{"compound": "La8CuSi2", "space_group": "C2/m, monoclinic", "method": "DFT-r2SCAN", "unscreened plasma energy of free electrons [eV]": 2.14, "least unscreened plasma energy over polarisations [eV]": 1.65, "lowest plasmon [eV]": 11.62, "plasmonic quality −ε1/ε2 at 633 nm": 0.30, "sunlight absorbed by an opaque piece [%]": 37, "daylight through a 10 nm film [%]": 23}
{"compound": "Ni2ZnAs", "space_group": "P2_1/c, monoclinic", "method": "DFT-r2SCAN", "unscreened plasma energy of free electrons [eV]": 3.08, "least unscreened plasma energy over polarisations [eV]": 2.74, "lowest plasmon [eV]": 18.32, "plasmonic quality −ε1/ε2 at 633 nm": 0.01, "sunlight absorbed by an opaque piece [%]": 44, "daylight through a 10 nm film [%]": 26}
{"compound": "LaPt4CuGa2", "space_group": "R-3m", "method": "DFT-r2SCAN", "unscreened plasma energy of free electrons [eV]": 4.68, "least unscreened plasma energy over polarisations [eV]": 3.20, "lowest plasmon [eV]": 12.84, "plasmonic quality −ε1/ε2 at 633 nm": 0.50, "sunlight absorbed by an opaque piece [%]": 36, "daylight through a 10 nm film [%]": 27}
{"compound": "BaC6", "space_group": "P63/mmc", "method": "DFT-r2SCAN", "unscreened plasma energy of free electrons [eV]": 5.84, "least unscreened plasma energy over polarisations [eV]": 3.17, "lowest plasmon [eV]": 3.91, "width of clear window above plasmon [eV]": 0.00, "plasmonic quality −ε1/ε2 at 633 nm": 2.9, "sunlight absorbed by an opaque piece [%]": 30}
{"compound": "ScMoB2", "space_group": "Amm2, orthorhombic", "method": "DFT-r2SCAN", "unscreened plasma energy of free electrons [eV]": 4.44, "least unscreened plasma energy over polarisations [eV]": 2.55, "lowest plasmon [eV]": 20.89, "sunlight absorbed by an opaque piece [%]": 50, "daylight through a 10 nm film [%]": 25, "width of hyperbolic range [eV]": 0.61}
{"compound": "SrBiPtO6", "space_group": "P312, trigonal", "method": "DFT-r2SCAN", "unscreened plasma energy of free electrons [eV]": 1.30, "least unscreened plasma energy over polarisations [eV]": 0.88, "lowest plasmon [eV]": 0.87, "width of clear window above plasmon [eV]": 0.07, "sunlight absorbed by an opaque piece [%]": 82, "daylight through a 10 nm film [%]": 83}
{"compound": "Ag5TeSe2", "space_group": "I4/mmm, tetragonal", "method": "r2SCAN+rVV10", "unscreened plasma energy of free electrons [eV]": 2.95, "least unscreened plasma energy over polarisations [eV]": 2.77, "lowest plasmon [eV]": 11.17, "sunlight absorbed by an opaque piece [%]": 61, "daylight through a 10 nm film [%]": 46, "width of hyperbolic range [eV]": 0.00}
{"compound": "Sn2Te2Se", "space_group": "R-3m", "method": "r2SCAN+rVV10", "unscreened plasma energy of free electrons [eV]": 3.45, "least unscreened plasma energy over polarisations [eV]": 3.13, "lowest plasmon [eV]": 15.85, "sunlight absorbed by an opaque piece [%]": 53, "daylight through a 10 nm film [%]": 37, "width of hyperbolic range [eV]": 0.00}